Simulation summary

Sm₄Al₂O₉ (P2₁/c, No. 14) by DFT (r2SCAN) → shear modulus 65 GPa, Young's modulus 167 GPa
TiPdAu₃ (Cm, No. 8) by DFT (LDA) → shear modulus 70 GPa, Young's modulus 189 GPa
Pt₈Si₃B (Cm, No. 8) by DFT (r2SCAN) → shear modulus 64 GPa, Young's modulus 177 GPa
SeCl₂ (P2₁2₁2₁, No. 19) by r2SCAN+D4 → shear modulus 4 GPa, Young's modulus 10 GPa
LiY₂MgZrN₄ (R3m, No. 160) by DFT (r2SCAN) → shear modulus 129 GPa, Young's modulus 308 GPa
rock-salt VC by DFT (r2SCAN) → shear modulus 229 GPa, Young's modulus 555 GPa; vs expt.: shear modulus 159 GPa, Young's modulus 422 GPa
Na₂W₂O₅N (P4/mmm, No. 123) by DFT (r2SCAN) → shear modulus 128 GPa, Young's modulus 324 GPa
KNa₈V₃O₃S₉ (P2₁, No. 4) by DFT-PBEsol → shear modulus 11 GPa, Young's modulus 30 GPa
CrGeO₃ (P-31m, No. 162) by DFT (r2SCAN) → shear modulus 59 GPa, Young's modulus 155 GPa
CoAl₄ (Cmmm, No. 65) by DFT (r2SCAN) → shear modulus 75 GPa, Young's modulus 185 GPa
Hf2Ti2N3Cl2 (P-3m1) by DFT (LDA) → shear modulus 42 GPa, Young's modulus 109 GPa
LiTmMgS₃ (Imm2, No. 44) by r2SCAN+rVV10 → shear modulus 48 GPa, Young's modulus 116 GPa
RbB₂PO₆ (Pna2₁, No. 33) by DFT (r2SCAN) → shear modulus 34 GPa, Young's modulus 74 GPa
CaNd6Sc7Te14 (R-3) by DFT (r2SCAN) → shear modulus 28 GPa, Young's modulus 72 GPa
Ta8WRe3Au12 (P4/mmm) by DFT (r2SCAN) → shear modulus 64 GPa, Young's modulus 175 GPa
TbAl₂Ge₂ (P-3m1, No. 164) by DFT (r2SCAN) → shear modulus 41 GPa, Young's modulus 105 GPa